a-InGaZnO4 cooled at a rate of 3 × 10¹² K/s, O atom (bonded to 1 In, 1 Ga and 1 Zn at 1.83 to 2.12 Å), defect-free, melt-quenched sample 2 by LAK on r2SCAN geometries (remark: such values missed their lab check; a learned potential made the glass) → electric quadrupole coupling constant C_Q of the O-17 nucleus 3.28 MHz